Computed values

compound & symmetry & theory & result \\
\hline
LaAgTe$_2$ & P2$_1$/c, monoclinic & r2SCAN+rVV10 & 4d orbital population per Ag atom (occupied states) 9.9; occupied Ag 4d band centre relative to the VBM -3.79 eV; 5d orbital population per La atom (occupied states) 1.9; 4f orbital population per La atom (occupied states) 0.2; occupied La 4f band centre relative to the VBM -1.09 eV; 5s orbital population per Te atom (occupied states) 1.7 \\
Cu$_2$Au$_2$In & C2/m, monoclinic & r²SCAN & 5p orbital population per In atom (occupied states) 2.6; centre of gravity of the occupied In 5p states with respect to the Fermi energy -4.08 eV \\
LaFe$_9$Ge$_4$ & I4/mcm, tetragonal & r²SCAN & 5d orbital population per La atom (occupied states) 2.4; centre of gravity of the occupied La 5d states with respect to the Fermi energy -2.43 eV; 4f orbital population per La atom (occupied states) 0.2; centre of gravity of the occupied La 4f states with respect to the Fermi energy -1.61 eV; 3d orbital population per Fe atom (occupied states) 6.7; centre of gravity of the occupied Fe 3d states with respect to the Fermi energy -2.70 eV \\
Ti6AuBi & Pm-3 & r²SCAN & 3d orbital population per Ti atom (occupied states) 3.0; centre of gravity of the occupied Ti 3d states with respect to the Fermi energy -1.30 eV; 5d orbital population per Au atom (occupied states) 9.4; centre of gravity of the occupied Au 5d states with respect to the Fermi energy -5.49 eV; 6s orbital population per Bi atom (occupied states) 1.6; centre of gravity of the occupied Bi 6s states with respect to the Fermi energy -12.34 eV \\
BaNi$_2$Bi$_2$ & I4/mmm, tetragonal & r²SCAN & 6p orbital population per Bi atom (occupied states) 3.9; centre of gravity of the occupied Bi 6p states with respect to the Fermi energy -3.17 eV \\
ZrNbRu$_2$Si$_2$ & Pm, monoclinic & r²SCAN & 3p orbital population per Si atom (occupied states) 2.8; centre of gravity of the occupied Si 3p states with respect to the Fermi energy -3.81 eV \\
Rb$_4$IrSbCl$_{12}$ & P4/mmm, tetragonal & r2SCAN+rVV10 & 4p orbital population per Rb atom (occupied states) 6.0; centre of gravity of the occupied Rb 4p states with respect to the Fermi energy -10.10 eV; 5d orbital population per Ir atom (occupied states) 7.3; centre of gravity of the occupied Ir 5d states with respect to the Fermi energy -2.35 eV; 5s orbital population per Sb atom (occupied states) 1.0; centre of gravity of the occupied Sb 5s states with respect to the Fermi energy -9.95 eV \\
BaGa$_2$Ge$_2$O$_8$ & P2$_1$/c, monoclinic & r²SCAN & 4s orbital population per Ge atom (occupied states) 0.5; occupied Ge 4s band centre relative to the VBM -6.51 eV; 4p orbital population per Ge atom (occupied states) 1.0; occupied Ge 4p band centre relative to the VBM -3.32 eV; 2p orbital population per O atom (occupied states) 5.0; occupied O 2p band centre relative to the VBM -1.74 eV \\
Y$_2$Pd$_2$Sn & C2/c, monoclinic & r²SCAN & 4d orbital population per Y atom (occupied states) 1.9; centre of gravity of the occupied Y 4d states with respect to the Fermi energy -2.49 eV; 4d orbital population per Pd atom (occupied states) 9.3; centre of gravity of the occupied Pd 4d states with respect to the Fermi energy -3.54 eV; 5s orbital population per Sn atom (occupied states) 1.3; centre of gravity of the occupied Sn 5s states with respect to the Fermi energy -8.03 eV \\
Ti$_2$PdC & R$\bar{3}$m, rhombohedral & r²SCAN & 3d orbital population per Ti atom (occupied states) 2.8; centre of gravity of the occupied Ti 3d states with respect to the Fermi energy -2.55 eV; 4d orbital population per Pd atom (occupied states) 9.3; centre of gravity of the occupied Pd 4d states with respect to the Fermi energy -3.43 eV; 2p orbital population per C atom (occupied states) 3.3; centre of gravity of the occupied C 2p states with respect to the Fermi energy -3.63 eV \\
HoCo2Ge2 & I4/mmm & r²SCAN & 5d orbital population per Ho atom (occupied states) 2.2; centre of gravity of the occupied Ho 5d states with respect to the Fermi energy -2.92 eV; 3d orbital population per Co atom (occupied states) 8.0; centre of gravity of the occupied Co 3d states with respect to the Fermi energy -1.92 eV; 4s orbital population per Ge atom (occupied states) 1.3; centre of gravity of the occupied Ge 4s states with respect to the Fermi energy -9.48 eV \\
Li$_2$CdSn & Fm$\bar{3}$m, cubic & r²SCAN & 4d orbital population per Cd atom (occupied states) 10; centre of gravity of the occupied Cd 4d states with respect to the Fermi energy -9.22 eV; 5s orbital population per Sn atom (occupied states) 1.6; centre of gravity of the occupied Sn 5s states with respect to the Fermi energy -7.19 eV; 5p orbital population per Sn atom (occupied states) 3.9; centre of gravity of the occupied Sn 5p states with respect to the Fermi energy -2.18 eV \\
Ir3Ge7 & Im-3m & r²SCAN & 5d orbital population per Ir atom (occupied states) 8.0; centre of gravity of the occupied Ir 5d states with respect to the Fermi energy -4.10 eV; 4s orbital population per Ge atom (occupied states) 1.5; centre of gravity of the occupied Ge 4s states with respect to the Fermi energy -9.01 eV; 4p orbital population per Ge atom (occupied states) 2.6; centre of gravity of the occupied Ge 4p states with respect to the Fermi energy -4.42 eV \\
Ba2GaBiAs & P21/m & r2SCAN+rVV10 & 5p orbital population per Ba atom (occupied states) 6.0; centre of gravity of the occupied Ba 5p states with respect to the Fermi energy -13.96 eV; 4s orbital population per Ga atom (occupied states) 1.3; centre of gravity of the occupied Ga 4s states with respect to the Fermi energy -6.66 eV; 4p orbital population per Ga atom (occupied states) 2.3; 6s orbital population per Bi atom (occupied states) 1.7 \\
Rh$_2$ZnSn$_2$ & P4/mbm, tetragonal & r²SCAN & 5p orbital population per Sn atom (occupied states) 2.7; centre of gravity of the occupied Sn 5p states with respect to the Fermi energy -4.07 eV \\
Sc2RuSnC & P4/mmm & r²SCAN & 3d orbital population per Sc atom (occupied states) 1.9; centre of gravity of the occupied Sc 3d states with respect to the Fermi energy -2.76 eV; 4d orbital population per Ru atom (occupied states) 7.1; centre of gravity of the occupied Ru 4d states with respect to the Fermi energy -2.80 eV; 5s orbital population per Sn atom (occupied states) 1.4; centre of gravity of the occupied Sn 5s states with respect to the Fermi energy -8.32 eV \\
Tl2ZnMnF6 & Fm-3m & r2SCAN+U & 6s orbital population per Tl atom (occupied states) 1.9; occupied Tl 6s band centre relative to the VBM -3.00 eV; 6p orbital population per Tl atom (occupied states) 0.5; occupied Tl 6p band centre relative to the VBM -4.40 eV; 3d orbital population per Zn atom (occupied states) 10; occupied Zn 3d band centre relative to the VBM -4.69 eV \\
Na$_2$MnGe$_2$S$_6$ & Cc, monoclinic & r²SCAN & 3d orbital population per Mn atom (occupied states) 5.3; occupied Mn 3d band centre relative to the VBM -2.16 eV; 4s orbital population per Ge atom (occupied states) 1.2; occupied Ge 4s band centre relative to the VBM -10.24 eV; 4p orbital population per Ge atom (occupied states) 2.2; 3p orbital population per S atom (occupied states) 4.8 \\
B8O & Pm & r²SCAN & 2p orbital population per B atom (occupied states) 2.1; occupied B 2p band centre relative to the VBM -4.50 eV; 2p orbital population per O atom (occupied states) 4.6; occupied O 2p band centre relative to the VBM -7.26 eV \\
La$_4$PtGa & P2$_1$/m, monoclinic & r²SCAN & 4s orbital population per Ga atom (occupied states) 1.3; centre of gravity of the occupied Ga 4s states with respect to the Fermi energy -5.76 eV; 4p orbital population per Ga atom (occupied states) 2.2; centre of gravity of the occupied Ga 4p states with respect to the Fermi energy -1.12 eV \\
Y$_7$Ta$_3$O$_{18}$ & P$\bar{1}$, triclinic & r²SCAN & 4d orbital population per Y atom (occupied states) 1.1; occupied Y 4d band centre relative to the VBM -2.60 eV; 5d orbital population per Ta atom (occupied states) 2.3; occupied Ta 5d band centre relative to the VBM -3.98 eV; 2p orbital population per O atom (occupied states) 4.9; occupied O 2p band centre relative to the VBM -2.20 eV \\
La$_3$MnAl$_3$Ge$_2$ & P$\bar{6}$2m, hexagonal & r²SCAN & 5d orbital population per La atom (occupied states) 2.3; centre of gravity of the occupied La 5d states with respect to the Fermi energy -2.27 eV; 4f orbital population per La atom (occupied states) 0.2; centre of gravity of the occupied La 4f states with respect to the Fermi energy -1.63 eV; 3d orbital population per Mn atom (occupied states) 5.6; centre of gravity of the occupied Mn 3d states with respect to the Fermi energy -3.00 eV \\
KCoSnO$_4$ & P2/m, monoclinic & r2SCAN+U & 3p orbital population per K atom (occupied states) 6.0; occupied K 3p band centre relative to the VBM -11.88 eV; 3d orbital population per Co atom (occupied states) 7.2; occupied Co 3d band centre relative to the VBM -1.61 eV; 5s orbital population per Sn atom (occupied states) 0.7; occupied Sn 5s band centre relative to the VBM -6.04 eV \\
W$_2$Ru$_6$B & Fm$\bar{3}$m, cubic & r²SCAN & 5d orbital population per W atom (occupied states) 4.6; centre of gravity of the occupied W 5d states with respect to the Fermi energy -3.23 eV; 4d orbital population per Ru atom (occupied states) 7.2; centre of gravity of the occupied Ru 4d states with respect to the Fermi energy -3.15 eV; 2p orbital population per B atom (occupied states) 2.4; centre of gravity of the occupied B 2p states with respect to the Fermi energy -5.21 eV \\
MgTi$_2$W & P4/mmm, tetragonal & r²SCAN & 3d orbital population per Ti atom (occupied states) 3.0; centre of gravity of the occupied Ti 3d states with respect to the Fermi energy -1.48 eV; 5d orbital population per W atom (occupied states) 5.3; centre of gravity of the occupied W 5d states with respect to the Fermi energy -1.90 eV \\
La3BiO6 & R-3 & r²SCAN & 5d orbital population per La atom (occupied states) 1.2; occupied La 5d band centre relative to the VBM -2.79 eV; 4f orbital population per La atom (occupied states) 0.2; occupied La 4f band centre relative to the VBM -2.02 eV; 6s orbital population per Bi atom (occupied states) 1.8; occupied Bi 6s band centre relative to the VBM -8.19 eV \\
WPt$_{12}$In$_3$ & P4/mmm, tetragonal & r²SCAN & 5d orbital population per W atom (occupied states) 4.7; centre of gravity of the occupied W 5d states with respect to the Fermi energy -4.21 eV; 5d orbital population per Pt atom (occupied states) 9.0; centre of gravity of the occupied Pt 5d states with respect to the Fermi energy -3.47 eV; 5s orbital population per In atom (occupied states) 1.2; centre of gravity of the occupied In 5s states with respect to the Fermi energy -6.49 eV \\
Tl$_3$PuSb$_2$Se$_6$ & C2/m, monoclinic & r2SCAN+rVV10 & 5s orbital population per Sb atom (occupied states) 1.9; occupied Sb 5s band centre relative to the VBM -8.20 eV; 5p orbital population per Sb atom (occupied states) 2.4; 4p orbital population per Se atom (occupied states) 4.5; occupied Se 4p band centre relative to the VBM -2.57 eV \\
C$_{20}$H$_{20}$N$_6$NiO$_{10}$ & P$\bar{1}$, triclinic & r2SCAN+rVV10 & 2p orbital population per N atom (occupied states) 3.0; occupied N 2p band centre relative to the VBM -6.32 eV; 1s orbital population per H atom (occupied states) 0.6; occupied H 1s band centre relative to the VBM -7.16 eV \\
Ba$_2$Pd$_3$AuSb$_4$ & P$\bar{4}$m2, tetragonal & r2SCAN+rVV10 & 5s orbital population per Sb atom (occupied states) 1.7; centre of gravity of the occupied Sb 5s states with respect to the Fermi energy -9.48 eV; 5p orbital population per Sb atom (occupied states) 3.8; centre of gravity of the occupied Sb 5p states with respect to the Fermi energy -3.11 eV \\
Ag2PuCl6 & P42/mnm & r2SCAN+U & 4d orbital population per Ag atom (occupied states) 9.9; occupied Ag 4d band centre relative to the VBM -1.86 eV; 6d orbital population per Pu atom (occupied states) 2.1; 5f orbital population per Pu atom (occupied states) 4.9; occupied Pu 5f band centre relative to the VBM -2.36 eV; 3p orbital population per Cl atom (occupied states) 5.4 \\
Sc7Ga3N2 & Cmmm & r²SCAN & 3d orbital population per Sc atom (occupied states) 1.7; centre of gravity of the occupied Sc 3d states with respect to the Fermi energy -2.20 eV; 4s orbital population per Ga atom (occupied states) 1.2; centre of gravity of the occupied Ga 4s states with respect to the Fermi energy -6.49 eV; 4p orbital population per Ga atom (occupied states) 2.7; centre of gravity of the occupied Ga 4p states with respect to the Fermi energy -1.97 eV \\